Calculated properties

When the NbNiO₄ (001) surface in P2/c, monoclinic (7.5 Å film) is calculated with r2SCAN+rVV10, the IP is 7.28 eV.
When F_O (site 1 of 2) in ThHfSi₂O₈ in I4̄m2, tetragonal (1 in 24) is calculated with DFT-PBEsol, the a is 6.864 Å, the lattice parameter c is 6.189 Å, the mean separation between the doped site and its nearest neighbour (NN) is 1.621 Å and the change in average atomic volume is 0.849 %.
We ran DFT-PBE on NiCo₂Ti₃Si₃ in Amm2, orthorhombic and found that its N(E) within ~0.4 eV of E_F is 0.758 states/eV per atom.
We ran DFT-PBE on the ZnCd₄Te₅ (100) surface in Imm2, orthorhombic (4.6 Å film) and found that its electron affinity is 3.40 eV.
We ran PBE+D3(BJ) on AsI₃ (arsenic triiodide) in R3̄, rhombohedral and found that its E_f is -0.52 eV atom⁻¹. Measurements on AsI3 (R-3) find a formation enthalpy of -58.2 kJ/mol, or -0.151 eV/atom (D0_5, trigonal, 298 K).
When In3AlP4 in Amm2 is calculated with PET-OMAD-S (machine-learned potential), the average volume per atom is 24.1 A^3/atom.
When the (0001) surface of 4H-Ge in P63/mmc (13.4 Å film, hydrogen-capped) is calculated with rSCAN, the calculated energy gap is 0.56 eV.
When In₄SbAs₃ in I4̄2m, tetragonal is calculated with DFT-PBE, the average volume per atom is 24.7 A^3/atom.
When Sn_As (site 2 of 2) in In₆P₃As₂Sb in P3m1, trigonal (1 in 6) is calculated with DFT-PBE (remark: doubtful), the total magnetization of the cell is 0.000 μ_B and the largest local spin magnetic moment μ_spin is 0.000 μ_B.
When Sb_Si in cubic silicon diphosphide (1 in 8) is calculated with optB86b-vdW (remark: doubtful: it includes the strain energy of another functional's geometry), the substitution energy E_sub is 1.57 eV.
We ran DFT-PBEsol on a (110)-cut slab of AgLi (about 11 Å thick, with Mn for the outermost Li) and found that its vacuum work function is 4.07 eV.
When Si_As (next to 6 Hf and 3 Ru) in Ru₂Hf₂AsP in P6̄, hexagonal (1 in 6) is calculated with DFT-PBE (remark: doubtful: it includes the strain energy of another functional's geometry), the substitution energy E_sub is -0.41 eV.
When GaZn₅ in P6̄m2, hexagonal is calculated with DFT-PBEsol, the N(E) within ~0.4 eV of E_F is 0.266 states/eV per atom.
We ran DFT-PBEsol on Cd₂SeS in P4̄m2, tetragonal (remark: doubtful) and found that its static dielectric constant κ is 11.7.
We ran DFT-PBEsol on neutral V_Na (14-fold site) in Pt₃NaB in P6/mmm, hexagonal (30-atom cell) and found that its N(E) within ~0.4 eV of E_F is 0.296 states/eV per atom.
When Sb_Te (next to 3 Hg and 1 Zn) in ZnHgCd₂Te₄ in P3m1, trigonal (1 in 16) is calculated with DFT (LDA), the calculated energy gap between occupied and unoccupied states is 0.000 eV.
We ran DFT (LDA) on a (100)-cut slab of NiCoFe (about 12 Å thick ({0001} on the underlying hexagonal axes), with Rh for the outermost Co) and found that its mean NN distance is 2.401 Å, its thickness t measured between outermost atomic centres is 10.06 Å and its shortest interatomic distance between a substituted site and the remainder of the film is 2.419 Å.
We ran DFT-PBE on the RuMnP₂ (010) surface in Pmc2₁, orthorhombic (6.1 Å film) and found that its E_surf is 2.28 J m⁻².
We ran DFT-PBEsol on Sb substituting for Ti in anatase TiO2 in I41/amd (25% Sb) and found that its calculated max. energy gap near E_F is 2.384 eV and its calculated energy gap between occupied and unoccupied states is 0.000 eV. In the lab, undoped TiO2 (anatase, I41/amd) shows a band gap of 3.3 eV.
We ran PBE+D3(BJ) on a 2D sheet of Sb₂Se₂Te in R3m, rhombohedral (1 layer) (remark: doubtful) and found that its electron affinity is 4.16 eV.
We ran DFT-PBEsol on the Ge₂N₂O (110) surface in Cmc2₁, orthorhombic (14.8 Å film) and found that its E_surf is 1.41 J m⁻².
When the (001) facet of NaHS (sodium hydrosulfide) in P2₁/m, monoclinic (11.6 Å film) is calculated with DFT-HSE06, the calculated energy gap is 4.31 eV.
We ran PBE+D3(BJ) on a 2D sheet of ZrHfS₄ in C2/m, monoclinic (1 layer) (remark: doubtful) and found that its average electron effective mass is 0.47 m_e.
When TaZrTi₂Ge₄Si₄ in C222, orthorhombic is calculated with LAK, the N(E) within ~0.4 eV of E_F is 0.260 states/eV per atom.